DFT results

1. ordered Ge0.5Si4.5C [Pmm2, orthorhombic], Pb replacing Si (site 2 of 9), 1-in-36 replacement: DFT (LDA) (remark: doubtful: it includes the strain energy of another functional's geometry) substitution energy E_sub 1.89 eV